Simulation summary

Within rev-vdW-DF2//r2SCAN+rVV10, the reaction Al* + 3 F* → Al vacancy + AlF3(g) at a top Al atom (originally bonded to 5 F) on a-AlF₃ (A = 1.39 nm² per surface cell) (remark: not checked against measurements; one site of one small amorphous model) is found to have a desorption energy of the etch product of 3.69 eV.